Computed values

According to r2SCAN meta-GGA, a neutral vacancy on the Ga sublattice in Ga₂CuTi₆ (space group #189) (27-atom cell, from the pure elements) has a defect formation energy of 3.12 eV.
At the DFT-LDA level, a neutral vacancy on the H sublattice in K₂RbH₂F (space group #139) (30-atom cell) shows a calculated widest band gap in the vicinity of the Fermi level of 2.326 eV and a calculated highest occupied to lowest unoccupied eigenvalue gap of 0.365 eV.
At the DSH level, a neutral vacancy on the F sublattice in sodium hexafluorobismuthate (space group #148) (32-atom cell) shows a calculated highest occupied to lowest unoccupied eigenvalue gap of 5.080 eV, a total spin magnetic moment of the cell of 1 Bohr magnetons and a max. atomic spin moment ms of 0.171 Bohr magnetons.
At the DFT (PBEsol) level, a Cu atom occupying a Ni lattice site in marcasite-type nickel diselenide (1 in 8) shows a substitution energy of 0.63 eV.
At the r2SCAN meta-GGA level, Cu₂NiBa (space group #166) shows a lattice parameter a of 4.180 Å, a c lattice constant of 16.32 Å, a mass per unit volume of 6.521 g/cm^3, a ⟨dNN⟩ of 2.578 Å and a shortest interatomic contact of 2.432 Å.
At the HSE06 hybrid DFT level, a Cu atom occupying a Ni lattice site in L12 Ni₃Mn (space group #221) (1 in 24) shows a near-Fermi-level density of states (DOS, window half-width ≈ 0.4 eV) of 0.306 states/eV per atom, a spin polarization near the Fermi level of -33.66 %, a total spin magnetic moment of the cell of 47.05 Bohr magnetons and a max. atomic spin moment ms of 3.967 Bohr magnetons.
According to r2SCAN+D3(BJ), Al₂In₂Te₅S (space group #8) has a hole effective mass mh* harmonically averaged over directions of 0.520 m_0, a Voigt–Reuss–Hill shear modulus of 13.48 GPa, an isotropic Young's modulus in the Voigt–Reuss–Hill (VRH) scheme of 34.53 GPa, a ΔH_mix relative to InAlS₃ (Cmc21) and InAlTe₃ (Cmc21) of 35.80 meV per atom and a Hill-averaged Poisson ratio of 0.281.
According to revTPSS, Pt₃Ir₃Mo₂ (space group #6) (remark: doubtful: it includes the strain energy of another functional's geometry) has a ΔH_mix relative to MoIr₃ (P63/mmc) and MoPt₃ (P63/mmc) of 69.42 meV per atom.